Simulation summary

Compound	Symmetry	System	Functional	Remark	Result
LiYCuAl	F-43m	-	r2SCAN	-	density 4.53 g/cm³; energy above competing phases 7 meV/atom; cohesive energy 3.65 eV/atom; states at Fermi level 0.11 per eV per atom
L21 Co2FeAl	-	(110) surface	r2SCAN	-	surface energy 2.5 J/m²
Ba2Sc3Sn2O2	I4/mmm	(103) surface	r2SCAN	-	surface energy 0.8 J/m²
GaV3O8	Cm	(111) surface	r2SCAN+U+rVV10	may be polar	surface energy 1.0 J/m²
LiCa2Mg2AlN4	P-1	-	r2SCAN	-	bulk modulus 109 GPa
beta-dialuminum tritelluride	P21/c	Sb substitutional on Te (SbTe)	the study of a defect (r2SCAN+rVV10, along one configuration coordinate)	-	room-temperature width of the acceptor's emission band 0.24 eV; defect's Huang-Rhys factor 5.1
LiBaF3	Pm-3m	(110) surface	r2SCAN	-	surface energy 0.7 J/m²
Cr2TiO8	P-3m1	-	r2SCAN+rVV10	-	density 3.19 g/cm³; energy above competing phases 3 meV/atom; cohesive energy 5.36 eV/atom
Fe3Co4Ga	P4/mmm	-	r2SCAN	-	bulk modulus 205 GPa
Ti12Rh8Au5	I4/mmm	-	r2SCAN	the magnetic order is undecided	largest atomic moment 0.73 μB; magnetisation 0.21 T; size of the spin polarisation at Fermi level 5 %; lead of parallel spins over the best other order 1 meV per magnetic atom
BaSrSb	I4/mmm	(101) surface	r2SCAN+rVV10	-	work function 2.3 eV
KZr2N3	I4/mmm	N vacancy	the study of a defect (r2SCAN, against HSE06's band edges)	-	defect's formation energy in mid-gap, under the growth that favours it 1.60 eV